When ZrSiO4 [I41/amd] (-0.75% biaxial strain in the (001) plane) is calculated with PBEsol, the (001) out-of-plane strain is 0.505 %.

We ran PBE on CuMnSb [I-4m2] (+2% biaxial strain in the (001) plane) and found that its (001) out-of-plane strain is -2.177 %.

When ordered Cd0.5Zn0.5Se [P-4m2] ((001) biaxial strain, ε = +3%) is calculated with r2SCAN, the (001) out-of-plane strain is -3.941 %.

We ran PBE on Ba2RuNbO6 [P4/mmm] ((001) biaxial strain, ε = +3%) and found that its (001) out-of-plane strain is -1.471 %.